Calculated properties

| Formula | Symmetry | Case | Functional | Remark | Result |
|---|---|---|---|---|---|
| SrCa3Te4 | Cmmm | electron carriers | HSE06 + SOC | - | 600 K Seebeck coefficient when doped to 1e+18 carriers per cubic centimeter -569 uV/K; 600 K Seebeck coefficient when doped to 1e+19 carriers per cubic centimeter -372 uV/K; 600 K Seebeck coefficient when doped to 1e+20 carriers per cubic centimeter -184 uV/K; 600 K Seebeck coefficient when doped to 1e+21 carriers per cubic centimeter -55 uV/K |
| Bi3O3S | R-3 | positive charge carriers (holes) | HSE06 + SOC | - | 600 K Seebeck coefficient when doped to 1e+18 carriers per cubic centimeter -1 uV/K; 600 K Seebeck coefficient when doped to 1e+19 carriers per cubic centimeter -1 uV/K; 600 K Seebeck coefficient when doped to 1e+20 carriers per cubic centimeter 1 uV/K; 600 K Seebeck coefficient when doped to 1e+21 carriers per cubic centimeter 19 uV/K |
| BaSrOTe | P4/nmm | electron carriers | r2SCAN + SOC | - | 600 K Seebeck coefficient when doped to 1e+18 carriers per cubic centimeter -481 uV/K; 600 K Seebeck coefficient when doped to 1e+19 carriers per cubic centimeter -286 uV/K; 600 K Seebeck coefficient when doped to 1e+20 carriers per cubic centimeter -115 uV/K |
| Zn2SeS | R3m | electrons | HSE06 + SOC | - | 600 K Seebeck coefficient when doped to 1e+18 carriers per cubic centimeter -360 uV/K; 600 K Seebeck coefficient when doped to 1e+19 carriers per cubic centimeter -175 uV/K; 600 K Seebeck coefficient when doped to 1e+20 carriers per cubic centimeter -54 uV/K |
| AgCd2AlS4 | I-42m | holes | r2SCAN + SOC | - | 600 K Seebeck coefficient when doped to 1e+18 carriers per cubic centimeter 797 uV/K; 600 K Seebeck coefficient when doped to 1e+19 carriers per cubic centimeter 599 uV/K; 600 K Seebeck coefficient when doped to 1e+20 carriers per cubic centimeter 401 uV/K; 600 K Seebeck coefficient when doped to 1e+21 carriers per cubic centimeter 202 uV/K |
| Ba3SrZn2W2O12 | R3m | electron carriers | r2SCAN + SOC | - | 600 K Seebeck coefficient when doped to 1e+18 carriers per cubic centimeter -752 uV/K; 600 K Seebeck coefficient when doped to 1e+19 carriers per cubic centimeter -554 uV/K; 600 K Seebeck coefficient when doped to 1e+20 carriers per cubic centimeter -356 uV/K; 600 K Seebeck coefficient when doped to 1e+21 carriers per cubic centimeter -164 uV/K |
| CsHSO4 | P21/c | electrons | HSE06 + SOC | - | 600 K Seebeck coefficient when doped to 1e+18 carriers per cubic centimeter -491 uV/K; 600 K Seebeck coefficient when doped to 1e+19 carriers per cubic centimeter -296 uV/K; 600 K Seebeck coefficient when doped to 1e+20 carriers per cubic centimeter -122 uV/K |
| ZnGa2O4 | Imma | positive charge carriers (holes) | r2SCAN + SOC | - | 600 K Seebeck coefficient when doped to 1e+18 carriers per cubic centimeter 786 uV/K; 600 K Seebeck coefficient when doped to 1e+19 carriers per cubic centimeter 587 uV/K; 600 K Seebeck coefficient when doped to 1e+20 carriers per cubic centimeter 389 uV/K; 600 K Seebeck coefficient when doped to 1e+21 carriers per cubic centimeter 190 uV/K |
| Rb2LaNb2O7Cl | P4/mmm | positive charge carriers (holes) | r2SCAN + SOC | - | 600 K Seebeck coefficient when doped to 1e+18 carriers per cubic centimeter 811 uV/K; 600 K Seebeck coefficient when doped to 1e+19 carriers per cubic centimeter 612 uV/K; 600 K Seebeck coefficient when doped to 1e+20 carriers per cubic centimeter 414 uV/K; 600 K Seebeck coefficient when doped to 1e+21 carriers per cubic centimeter 216 uV/K |
| TiS2 | R-3m | holes | HSE06 + SOC | - | 600 K Seebeck coefficient when doped to 1e+18 carriers per cubic centimeter 502 uV/K; 600 K Seebeck coefficient when doped to 1e+19 carriers per cubic centimeter 354 uV/K; 600 K Seebeck coefficient when doped to 1e+20 carriers per cubic centimeter 178 uV/K; 600 K Seebeck coefficient when doped to 1e+21 carriers per cubic centimeter 53 uV/K |
| MgSn2F6 | P21/c | electrons | r2SCAN + SOC | - | 600 K Seebeck coefficient when doped to 1e+18 carriers per cubic centimeter -662 uV/K; 600 K Seebeck coefficient when doped to 1e+19 carriers per cubic centimeter -464 uV/K; 600 K Seebeck coefficient when doped to 1e+20 carriers per cubic centimeter -271 uV/K; 600 K Seebeck coefficient when doped to 1e+21 carriers per cubic centimeter -106 uV/K |
| marcasite-type FeSe2 | - | positive charge carriers (holes) | r2SCAN + SOC | The undoped crystal's own electrons and holes change the coefficient by 10 μV/K or more up to 10¹⁸ per cm³ at 600 K and up to 10¹⁹ at 900 K, and the second set's often at heavier doping and lower temperature too. Those values hang on the gap, and on giving electrons and holes the same relaxation time. r2SCAN usually makes a gap too narrow | 600 K Seebeck coefficient when doped to 1e+18 carriers per cubic centimeter 644 uV/K; 600 K Seebeck coefficient when doped to 1e+19 carriers per cubic centimeter 474 uV/K; 600 K Seebeck coefficient when doped to 1e+20 carriers per cubic centimeter 287 uV/K; 600 K Seebeck coefficient when doped to 1e+21 carriers per cubic centimeter 158 uV/K |
| MoO3 | Pnma | holes | HSE06 + SOC | - | 600 K Seebeck coefficient when doped to 1e+18 carriers per cubic centimeter 815 uV/K; 600 K Seebeck coefficient when doped to 1e+19 carriers per cubic centimeter 617 uV/K; 600 K Seebeck coefficient when doped to 1e+20 carriers per cubic centimeter 419 uV/K; 600 K Seebeck coefficient when doped to 1e+21 carriers per cubic centimeter 224 uV/K |
| Ba2PdHfO6 | Fm-3m | positive charge carriers (holes) | r2SCAN + SOC | The undoped crystal's own electrons and holes change the coefficient by 10 μV/K or more up to 10¹⁸ per cm³ at 900 K, and the second set's often at heavier doping and lower temperature too. Those values hang on the gap, and on giving electrons and holes the same relaxation time. r2SCAN usually makes a gap too narrow. HSE06 gives these bands a gap of 2.85 eV | 600 K Seebeck coefficient when doped to 1e+18 carriers per cubic centimeter 839 uV/K; 600 K Seebeck coefficient when doped to 1e+19 carriers per cubic centimeter 640 uV/K; 600 K Seebeck coefficient when doped to 1e+20 carriers per cubic centimeter 443 uV/K; 600 K Seebeck coefficient when doped to 1e+21 carriers per cubic centimeter 250 uV/K |
| Sr(HSeO3)2 | P-1 | positive charge carriers (holes) | HSE06 + SOC | - | 600 K Seebeck coefficient when doped to 1e+18 carriers per cubic centimeter 716 uV/K; 600 K Seebeck coefficient when doped to 1e+19 carriers per cubic centimeter 517 uV/K; 600 K Seebeck coefficient when doped to 1e+20 carriers per cubic centimeter 321 uV/K; 600 K Seebeck coefficient when doped to 1e+21 carriers per cubic centimeter 136 uV/K |
| Y2SnSe4 | C2/m | electrons | HSE06 + SOC | - | 600 K Seebeck coefficient when doped to 1e+18 carriers per cubic centimeter -626 uV/K; 600 K Seebeck coefficient when doped to 1e+19 carriers per cubic centimeter -428 uV/K; 600 K Seebeck coefficient when doped to 1e+20 carriers per cubic centimeter -234 uV/K; 600 K Seebeck coefficient when doped to 1e+21 carriers per cubic centimeter -71 uV/K |
| K2Mg(H2P2O7)2·2H2O | P-1 | electron carriers | HSE06 + SOC | - | 600 K Seebeck coefficient when doped to 1e+18 carriers per cubic centimeter -500 uV/K; 600 K Seebeck coefficient when doped to 1e+19 carriers per cubic centimeter -304 uV/K; 600 K Seebeck coefficient when doped to 1e+20 carriers per cubic centimeter -128 uV/K |
| La2Ni5C3 | P4/mbm | electron carriers | r2SCAN + SOC | The undoped crystal's own electrons and holes change the coefficient by 10 μV/K or more up to 10²¹ per cm³ at 300 K, up to 10²¹ at 600 K and up to 10²¹ at 900 K, and the second set's often at heavier doping and lower temperature too. Those values, of which some even have their sign reversed, hang on the overlap, and on giving electrons and holes the same relaxation time. r2SCAN can close a real gap | 600 K Seebeck coefficient when doped to 1e+18 carriers per cubic centimeter 39 uV/K; 600 K Seebeck coefficient when doped to 1e+19 carriers per cubic centimeter 38 uV/K; 600 K Seebeck coefficient when doped to 1e+20 carriers per cubic centimeter 32 uV/K; 600 K Seebeck coefficient when doped to 1e+21 carriers per cubic centimeter -36 uV/K |
| Ag2CdSnS4 | I-42m | positive charge carriers (holes) | r2SCAN + SOC | The undoped crystal's own electrons and holes change the coefficient by 10 μV/K or more up to 10¹⁸ per cm³ at 600 K and up to 10¹⁹ at 900 K, and the second set's often at heavier doping and lower temperature too. Those values, of which some even have their sign reversed, hang on the gap, and on giving electrons and holes the same relaxation time. r2SCAN usually makes a gap too narrow. HSE06 gives these bands a gap of 1.31 eV | 600 K Seebeck coefficient when doped to 1e+18 carriers per cubic centimeter 648 uV/K; 600 K Seebeck coefficient when doped to 1e+19 carriers per cubic centimeter 479 uV/K; 600 K Seebeck coefficient when doped to 1e+20 carriers per cubic centimeter 288 uV/K; 600 K Seebeck coefficient when doped to 1e+21 carriers per cubic centimeter 136 uV/K |
| KLi3PbO4 | P-1 | positive charge carriers (holes) | r2SCAN + SOC | The holes are so heavy that they may hop rather than move in bands, which the calculation assumes | 600 K Seebeck coefficient when doped to 1e+18 carriers per cubic centimeter 832 uV/K; 600 K Seebeck coefficient when doped to 1e+19 carriers per cubic centimeter 633 uV/K; 600 K Seebeck coefficient when doped to 1e+20 carriers per cubic centimeter 435 uV/K; 600 K Seebeck coefficient when doped to 1e+21 carriers per cubic centimeter 238 uV/K |
| Rb2PtAs2 | Cmcm | positive charge carriers (holes) | r2SCAN + SOC | The undoped crystal's own electrons and holes change the coefficient by 10 μV/K or more up to 10¹⁹ per cm³ at 600 K and up to 10²⁰ at 900 K, and the second set's often at heavier doping and lower temperature too. Those values, of which some even have their sign reversed, hang on the gap, and on giving electrons and holes the same relaxation time. r2SCAN usually makes a gap too narrow. HSE06 gives these bands a gap of 1.15 eV | 600 K Seebeck coefficient when doped to 1e+18 carriers per cubic centimeter 166 uV/K; 600 K Seebeck coefficient when doped to 1e+19 carriers per cubic centimeter 455 uV/K; 600 K Seebeck coefficient when doped to 1e+20 carriers per cubic centimeter 282 uV/K; 600 K Seebeck coefficient when doped to 1e+21 carriers per cubic centimeter 67 uV/K |
| Sn2P2S6 | R-3 | positive charge carriers (holes) | r2SCAN + SOC | - | 600 K Seebeck coefficient when doped to 1e+18 carriers per cubic centimeter 704 uV/K; 600 K Seebeck coefficient when doped to 1e+19 carriers per cubic centimeter 506 uV/K; 600 K Seebeck coefficient when doped to 1e+20 carriers per cubic centimeter 309 uV/K; 600 K Seebeck coefficient when doped to 1e+21 carriers per cubic centimeter 125 uV/K |
| Ba3Sc4O9 | R-3m | positive charge carriers (holes) | r2SCAN + SOC | - | 600 K Seebeck coefficient when doped to 1e+18 carriers per cubic centimeter 679 uV/K; 600 K Seebeck coefficient when doped to 1e+19 carriers per cubic centimeter 482 uV/K; 600 K Seebeck coefficient when doped to 1e+20 carriers per cubic centimeter 293 uV/K; 600 K Seebeck coefficient when doped to 1e+21 carriers per cubic centimeter 156 uV/K |
| Sr2MgSb2 | Cmc21 | positive charge carriers (holes) | r2SCAN + SOC | The undoped crystal's own electrons and holes change the coefficient by 10 μV/K or more up to 10¹⁸ per cm³ at 900 K, and the second set's often at heavier doping and lower temperature too. Those values hang on the gap, and on giving electrons and holes the same relaxation time. r2SCAN usually makes a gap too narrow. HSE06 gives these bands a gap of 1.17 eV | 600 K Seebeck coefficient when doped to 1e+18 carriers per cubic centimeter 563 uV/K; 600 K Seebeck coefficient when doped to 1e+19 carriers per cubic centimeter 367 uV/K; 600 K Seebeck coefficient when doped to 1e+20 carriers per cubic centimeter 183 uV/K; 600 K Seebeck coefficient when doped to 1e+21 carriers per cubic centimeter 53 uV/K |